Simulation summary

Task: estimate the LDA result for a neutral O-site vacancy (v_O) (next to 1 Mo) in titanium vanadium molybdenum oxide TiV2MoO10 (P4) (simulation box of 28 atoms).
Answer: net spin moment of the cell 1.999 μB

Task: estimate the PBEsol+SOC result for a neutral Sr-site vacancy (V_Sr) in SrCaNI (P-6m2) (simulation box of 32 atoms).
Answer: net spin moment of the cell 1.941 μB, largest spin moment on one atom 0.362 μB and largest orbital moment on one atom, in size 0.001 μB